DFT results

compound  symmetry  functional  conduction-band effective mass [m_0]
YHBrI  No. 160  rev-vdW-DF2  0.95